Computed values

Crystal; Symmetry; Case; Theory; Onset of strong absorption (10 per μm) [eV]; Reflectance at 589 nm [%]; Refractive index at 589 nm; Extinction coefficient at 589 nm; Refractive index at 193 nm; Extinction coefficient at 193 nm
O2 S2 Sr2 Zr1; I4/mmm, #139; -; TASK; 4.072; 13.48; 2.160; 0.000; 2.523; 0.715
Cu2 Se3 Si1; Cc, #9; (100) plane strained biaxially by +4.5%, remaining dimensions unchanged; HSE06 hybrid DFT; 1.613; 29.68; 3.123; 0.876; 2.535; 1.435